Simulation summary

reaction MoH2Cp2* → MoH2(Cp)* + (Cp)* on Mo(111) | harmonic transition-state theory on r2SCAN+rVV10//rev-vdW-DF2 (remark: the same calculation in rev-vdW-DF2 missed its lab check on barriers; the barrier may be far too high, as the path may not begin at the reactant's lowest pose; it probably has a faster way to split; no saddle, as the path falls straight to the products) | log10 of the backward rate constant in s⁻¹ (300 °C, per site at unit coverages) -2.9 | log10 of the reaction probability per collision from the gas (300 °C) 0.0
reaction [Mn(C₂H₆O₇P₂)(H₂O)₄](aq) ⇌ [Mn(C₂H₅O₇P₂)(H₂O)₄]⁻(aq) + H⁺(aq), ligand, in any protonation state: 1-hydroxyethane-1,1-diphosphonate | PBE0-D3(BJ)/SMD//B3LYP-D4 with 12 explicit outer waters (remark: the same calculation in ωB97M-V/SMD missed its lab check; the method's mean absolute error on like measurements is 2.2 log units) | pKa at 25 °C 4.8
slab model of the monoclinic Hf₀.₅Zr₀.₅O₂ (-111) surface (P21/c, free-standing, 6 cation layers), layer-ordered Hf/Zr, no adsorbates, 2 Sc on Hf sites with 1 O vacancy per 44 Å² cell, dopants in the middle layers | PBEsol on r2SCAN+rVV10 geometries (remark: not checked against measurements) | solution energy (taking up bixbyite Sc2O3 and giving off monoclinic HfO2) 0.704 eV per Sc | magnitude of the change on doping in the vacuum-level step 0.15 eV
Al(N(CH3)2)2(Me-amd) adsorbed on Al/Ru-terminated RuAl(110), Me-amd: N,N'-dimethylacetamidinate | rev-vdW-DF2 | shortest bond from adsorbate Al to surface Ru 2.56 Å | shortest bond from adsorbate Al to surface Al 2.72 Å | shortest bond from adsorbate N to surface Ru 2.16 Å | shortest bond from adsorbate H to surface Ru 1.99 Å | longest Al-N bond length within the adsorbate 1.97 Å | longest C-N bond length within the adsorbate 1.50 Å
a-HfO₂ on monolayer WSe₂, W atom (bonded to 1 H at 1.88 Å and 5 Se at 2.49 to 2.53 Å; bonded to the added H; 3.1 Å into the monolayer WSe2 from the other interface) at a Se vacancy with added 2 H (charge -1; spin moment 1 μB; 2.0 Å into the monolayer WSe2 from the interface) in a stack | r2SCAN ΔSCF on HSE06+D3(BJ) geometries (remark: atoms' shifts narrowly missed their lab check; one small model of the interface; the mean of any spin-split line) | core-level W 4f binding-energy shift (relative to the mean line inside the monolayer WSe2 without the defect) -0.54 eV
bare diamond(100), with symmetric dimers (2×1), surface C atom (bonded to H and 3 C; 0.1 Å above the adsorbate-free surface's top heavy atom) beside reacted EtSH (split into C2H5S (on C) and H (on C)), at a coverage of 0.99/nm² | r2SCAN+rVV10 (remark: other products may be lower) | bond length C-H 1.09 Å | shortest bond length C-C 1.53 Å | longest bond length C-C 1.63 Å
ferroelectric orthorhombic hafnium dioxide, W_Hf, charge -1, spin 3/2, about C1 symmetry, nucleus: O with 3 Hf at 2.10 to 2.23 Å and 1 W at 2.23 Å, 2.23 Å from the atom with the most spin | HSE06 (remark: the electron may be partly the host's own) | isotropic ¹⁷O hyperfine coupling a -4.45 MHz | axial ¹⁷O hyperfine coupling b (A∥ = a + 2b) 1.38 MHz | quadrupole coupling eQVzz/h of ¹⁷O -1.73 MHz | field-gradient asymmetry η 0.42 | net spin on the atom (in its Voronoi cell) 0.071 electrons | net s spin on the atom (in its PAW sphere) 0.001 electrons
vanadium(IV) carbide (VC) [Fm-3m], Oᵢ, most stable configuration, O on the site of a displaced C atom, 6 V and 1 C neighboring O, host C left off lattice positions, O from H₂O with H₂ evolution | r2SCAN+rVV10 on rescaled r2SCAN geometries (remark: not checked against measurements; run without spin, though r2SCAN would give the crystal moments) | solution energy (without zero-point energy) 2.67 eV | solution energy (with zero-point energy from r2SCAN) 2.43 eV
the gas-phase oxidative addition Pt(acac)2 + CH3CH2I → Pt(C2H5)(acac)2I, acac: acetylacetonate | transition-state theory with Eckart tunneling on PW6B95-D3(BJ)//ωB97X-D3(BJ) (remark: the same calculation in ωB97M-V missed its lab check on rates; may be far slower at low pressure; backside and radical paths weren't searched) | log10 of the rate constant in cm³ molecule⁻¹ s⁻¹ (100 °C, high-pressure limit) -38.0 | log10 of the rate constant in cm³ molecule⁻¹ s⁻¹ (200 °C, high-pressure limit) -33.0 | log10 of the rate constant in cm³ molecule⁻¹ s⁻¹ (300 °C, high-pressure limit) -29.7 | log10 of the rate constant in cm³ molecule⁻¹ s⁻¹ (400 °C, high-pressure limit) -27.4
wurtzite gallium mononitride [P6₃mc], (P_N–Mn_Ga) defect complex, charge 0, spin 2, about C3v symmetry, nucleus: Mn with 3 N at 1.99 Å and 1 P at 2.24 Å, part of the defect and with the most spin | HSE06 (remark: transition-metal guests' couplings missed their lab check; the orbital term is left out, and may be large) | isotropic ⁵⁵Mn hyperfine coupling a -85.5 MHz | axial ⁵⁵Mn hyperfine coupling b (A∥ = a + 2b) -26.9 MHz
NbOI₂-type TaOClI monolayer, Cl above / I below, relaxed from a polar start | LDA (remark: the same calculation in r2SCAN+rVV10 missed its lab check; it has no polar well) | polar displacement of the metals along the metal-oxygen chain axis 0.000 Å
Cl-terminated Si(100)-(2×1), one Cl per dimer atom, etch step (*Ge)2(*SiCl)SiCl + Cl(g) → (*Ge)(*SiCl)SiCl2 + *Ge• (Cl• breaking the Si-Ge back bond, from the Si side; Ge in place of two of the site's Si neighbours), 1.18 nm² supercell | HSE06-D3(BJ)//r2SCAN+rVV10 (remark: not checked against measurements; its electronic state is in doubt; without the halogen atom's spin-orbit coupling) | reaction energy (from the separated reactants to the product) -1.49 eV
TiTaN₂ [I4₁/amd], interstitial Cr diffusion, atomically ordered alloy | RPBE on r2SCAN geometries (remark: not checked against measurements) | migration barrier (along [100]) 0.70 eV | migration barrier (in all three dimensions) 0.81 eV | solution energy at the highest saddle (against bulk Cr) 6.69 eV
gaseous WCl5(OH), name: pentachloro(hydroxo)tungsten | G0W0@ωB97X-D3(BJ)//ωB97X-D3(BJ) (remark: not checked against measurements) | binding energy of occupied level 13 (counted from the highest, with levels of like energy grouped) 19.2 eV | binding energy of occupied level 14 (counted from the highest, with levels of like energy grouped) 25.0 eV | binding energy of occupied level 15 (counted from the highest, with levels of like energy grouped) 25.8 eV | binding energy of occupied level 16 (counted from the highest, with levels of like energy grouped) 32.1 eV
N3≡Ga• dangling bond near the SiO₂/Al₀.₂₅Ga₀.₇₅N polar-face interfaces, 0.6 Å into the Al0.25Ga0.75N from interface 1, the metal face, (0001), of Al0.25Ga0.75N against SiO2, total charge 0, reaction: Ga-H → bare Ga + H on a nearby anion | RPBE (remark: one path at one site in one model; no saddle lies above both ends; not checked against measurements) | forward barrier 1.90 eV
boron nitride (BN) [F-43m], (Si_B–S_N) defect complex, lowest-energy structure taken separately for each charge | r²SCAN (remark: the pair may not be bound; not checked against measurements) | lowest principal value of the elastic dipole (positive if it expands the crystal) (charge +1, Fermi level at the valence band top) 36.2 eV | middle principal value of the elastic dipole (positive if it expands the crystal) (charge +1, Fermi level at the valence band top) 44.6 eV | highest principal value of the elastic dipole (positive if it expands the crystal) (charge +1, Fermi level at the valence band top) 44.6 eV
rhombohedral lanthanum aluminum oxide, (Mg_Al–Ca_La) defect complex, lowest-energy structure taken separately for each charge | r²SCAN (remark: rough, as the host's stress is far from linear; the pair may not be bound; one charge would lose its carrier to a band; not checked against measurements) | pressure coefficient of the transition level's height above the valence band (0/-2) -6 meV/GPa | pressure coefficient of the transition level's depth below the conduction band (0/-2) 0 meV/GPa
HfC [Fm-3m], Si migration by the vacancy mechanism, on Hf's site, paired with a vacancy of Hf | optB86b-vdW on r2SCAN geometries (remark: not checked against measurements; a lower path may be missing; activation energies built on it missed their lab check) | migration barrier (in all three dimensions) 3.91 eV | top of the highest hop in which the guest moves (above the lowest guest-vacancy pair) 1.74 eV
wet chemical oxidation of the Si-Si bond of SiH₂(SiH₃)-SiH₃ (Si cluster model) with aqueous H₂O₂, c(etchant) = 1 mol dm⁻³, one-step oxidation, no extra explicit water molecules | LC-ωPBE-D3(BJ)/SMD//B3LYP-D4 (remark: this method missed its lab check; the change with temperature is unreliable) | log10 of the Eyring rate per bond in s⁻¹ (80 °C, 1 mol/L of etchant) -13.7
missing oxygen atom near the interface of o-Hf₀.₅Zr₀.₅O₂(100) on a-SiO₂, 3.0 Å into the orthorhombic Hf0.5Zr0.5O2 from interface 1, total charge +2, reaction: H in the O vacancy + H on a nearby anion → the vacancy + H2 | HSE06 + transition-state theory with a kT/h prefactor (remark: one path at one site in one model; not checked against measurements) | log10 of the zero-point-corrected reverse rate per second (at 125 °C) 9.5 | log10 of the zero-point-corrected reverse rate per second (at 400 °C) 11.1
shorted capacitor of tetragonal (P42/nmc) HfO2 (100) between RuAl(110) electrodes, 8 cation planes thick, clamped to the polar phase's lattice, pseudocubic indices, fourfold axis in the plane along the polar phase's long axis, CsCl-type RuAl strained to fit the film, abrupt single-domain model, at the wider of its two interfaces | r2SCAN+rVV10 (remark: not checked against measurements; the film's middle turned polar; the film reconstructed here) | areal density of contacts from the film's O to the electrode's Al 8.9 per nm² | shortest length of contacts from the film's O to the electrode's Al 1.83 Å | mean length of contacts from the film's O to the electrode's Al 1.94 Å | areal density of contacts from the film's O to the electrode's Ru 8.9 per nm² | shortest length of contacts from the film's O to the electrode's Ru 2.15 Å | mean length of contacts from the film's O to the electrode's Ru 2.24 Å
crystalline AlP (F-43m) containing 6.25 C_P impurities per hundred P sites (1.5×10²¹ cm⁻³), non-SOC calculation, ordered array of neutral impurities, host at its undoped r2SCAN lattice constants | HSE06 on r2SCAN geometries (remark: this method missed its lab check) | calculated change in the band gap (undoped host with as many holes in jellium) 0.023 eV | optical effective mass (undoped host with as many holes in jellium) 0.637 m_e | unscreened plasma energy (undoped host with as many holes in jellium) 1.81 eV
the aqueous cleavage of the Hf-N bond of HfF3-NH2 (a cluster model of the oxidised surface of a nitride of Hf) by water, 3 further explicit waters, in pure water, hydrolysis | B3LYP-D4/C-PCM (remark: this method missed its lab check; the metal has fewer neighbors than in many solids, so may react far more easily than its film; the metal may hold too few waters; ωB97M-V's barriers on metals are below measured ones) | Gibbs energy rise at 25 °C (between the two points that set ωB97M-V's barrier) 55.7 kJ/mol
wurtzite zinc monoxide, (Liᵢ–N_O) defect complex, charge +1, spin 1/2, about Cs symmetry, nucleus: O with 1 Li at 1.92 Å and 4 Zn at 2.02 to 2.08 Å, 3.03 Å from the atom with the most spin, mean of 2 alike | PBEsol on HSE06 geometries | isotropic ¹⁷O hyperfine coupling a -3.59 MHz | axial ¹⁷O hyperfine coupling b (A∥ = a + 2b) -3.86 MHz | quadrupole coupling eQVzz/h of ¹⁷O 0.38 MHz | net spin on the atom (in its Voronoi cell) 0.022 electrons